freestanding ZrO₂ membrane with (111) faces and 5 cation layers, derived from the polar oIII polymorph (Pca2_1), polar along c, 1 × (2 N in place of 3 O) on each face of the 46 Å² cell / r2SCAN on r2SCAN+rVV10 geometries (remark: not checked against measurements; it may have no barrier to the lower form; only metastable) / vacuum level at the polarization's positive face minus that at its negative face 0.17 eV
freestanding Hf₀.₅Zr₀.₅O₂ membrane with (100) faces and 6 cation layers, derived from the polar oIII polymorph (Pca2_1), c-axis polarization, alternating hafnium and zirconium planes, H₂O uptake of 2 per 26 Å² per side / r2SCAN+rVV10 (remark: not checked against measurements; sensitive to the arrangement of H) / vacuum level at the polarization's positive face minus that at its negative face 0.08 eV / change in ionisation energy from the bare film (from the bulk band edge, mean of both faces) -1.84 eV
freestanding HfO₂ membrane with (111) faces and 5 cation layers, derived from the polar oIII polymorph (Pca2_1), polar axis along c, 1 H₂O adsorbed on each surface and 1 H⁺ transferred from the positive to the negative surface per 45 Å² cell / LDA on r2SCAN+rVV10 geometries (remark: not checked against measurements; sensitive to the arrangement of H) / vacuum level at the polarization's positive face minus that at its negative face 0.65 eV